DFT results

| crystal | space group | method | result |
|---|---|---|---|
| InIBr | No. 5 | r2SCAN+rVV10 | me* (21° from c*) 2.5 m₀; electron effective mass me* along the b direction 2.6 m₀; effective electron mass m*e (∥ [10−1]) 3.8 m₀ |
| Ni2Ti2GeSb | No. 122 | r2SCAN meta-GGA | electron occupation of the 4p subshell per germanium atom 3.3; germanium 4p band centre (filled states only, Fermi level at zero) -3.86 eV; electron occupation of the 5s subshell per antimony atom 1.5; antimony 5s band centre (filled states only, Fermi level at zero) -11.36 eV; electron occupation of the 5p subshell per antimony atom 3.8; antimony 5p band centre (filled states only, Fermi level at zero) -4.75 eV |
| AuTcPu2 | No. 123 | r2SCAN meta-GGA | electronic density of states at the Fermi level N(EF) 1.27 per eV per atom |
| Y2ZnGa | Fm-3m | r2SCAN meta-GGA | electron occupation of the 4d subshell per yttrium atom 2.3; yttrium 4d band centre (filled states only, Fermi level at zero) -1.93 eV; electron occupation of the 3d subshell per zinc atom 9.9; zinc 3d band centre (filled states only, Fermi level at zero) -7.35 eV; electron occupation of the 4s subshell per gallium atom 1.2; gallium 4s band centre (filled states only, Fermi level at zero) -6.36 eV |
| C14 Mg2Ca | - | r2SCAN meta-GGA | mean Bader atomic volume of calcium 18.2 Å^3; mean Bader atomic volume of magnesium 33.3 Å^3 |
| CsK2ReO4 | I-4 | r2SCAN meta-GGA | average volume per atom 20.8 Å³/atom |
| Ba2BN2Br | No. 166 | r2SCAN+rVV10 | electron eff. mass (ab plane) 0.41 m₀; effective mass of electrons along the crystallographic c axis 0.43 m₀ |
| brannerite-type copper metavanadate | No. 12 | r2SCAN+U | electron occupation of the 3d subshell per copper atom 9.1; mean energy of the filled copper 3d states measured from the valence band edge -3.23 eV; electron occupation of the 3d subshell per vanadium atom 2.9; mean energy of the filled vanadium 3d states measured from the valence band edge -3.38 eV; electron occupation of the 2p subshell per oxygen atom 4.8; mean energy of the filled oxygen 2p states measured from the valence band edge -2.55 eV |
| AuSn | Fm-3m | r2SCAN meta-GGA | bulk modulus K 82 GPa |
| KVMoF6 | P312 | r2SCAN+U | me* 0.75 m₀ |
| RhMgBa3O6 | No. 167 | r2SCAN meta-GGA | hydrostatic pressure coefficient of the energy gap -9.5 meV/GPa; calculated derivative of the band gap with respect to ln V 1.02 eV; calculated change in the smallest direct energy gap per unit volumetric strain 0.50 eV; fractional change in magnetic moment per fractional change in volume 0.13; bulk modulus (K) 108 GPa |
| NpPa2Rb2Se6 | No. 12 | HSE06 hybrid DFT | calculated smallest valence-to-conduction band separation at the same k-point 0.37 eV |